{"formula": "Lu2Ga2B4O11N", "sg": "P1", "xc": "HSE06", "lattice constant a [Å]": 4.725, "lattice constant b [Å]": 4.747, "lattice constant c [Å]": 10.64}
{"formula": "Cs2LiMnH6", "sg": "P-3", "case": "neutral Mn_i center, 30-atom simulation cell", "xc": "EV93", "net spin moment of the cell [μB]": 8.998, "largest spin moment on one atom [μB]": 3.698}
{"formula": "KNaPH", "sg": "P3m1", "case": "(11-20) surface, 7.4 Å film", "xc": "r2SCAN", "ionization energy [eV]": 2.75}
{"formula": "Rb2SnZn2Te4", "sg": "C2/m", "xc": "r2SCAN+D3(BJ)+SOC", "remark": "doubtful", "hole mass (harmonic mean over directions) [m_e]": 0.763}
{"formula": "WAlO4", "sg": "Cmmm", "case": "Au_W center, on 1 of 4 sublattice sites", "xc": "r2SCAN", "lattice constant a [Å]": 6.353, "lattice constant b [Å]": 6.712, "lattice constant c [Å]": 2.937, "mean distance from the doped site to its 6 nearest neighbours [Å]": 2.237, "change in volume per atom [%]": 5.015}
{"formula": "Si7C", "sg": "I-42m", "case": "(100) surface, 7.8 Å film", "xc": "r2SCAN", "surface energy [J/m²]": 1.87}
{"formula": "MgCdZnS3", "sg": "Cm", "case": "neutral S vacancy (next to 1 Cd, 2 Mg and 1 Zn), 36-atom cell, from the pure elements", "xc": "PET-OMat-S (machine-learned potential)", "formation energy [eV]": 3.42}
{"formula": "ordered Ta0.5Nb0.5W2", "sg": "P-3m1", "xc": "r2SCAN+SOC", "theoretical band gap [eV]": 0.00}